Calculated properties

compound; space group; method; remark; electron effective mass [m₀]
Ca2BrCl7; P1; r2SCAN+D4; doubtful; 1.28
TlSeS; P21/c; PBEsol; -; 0.75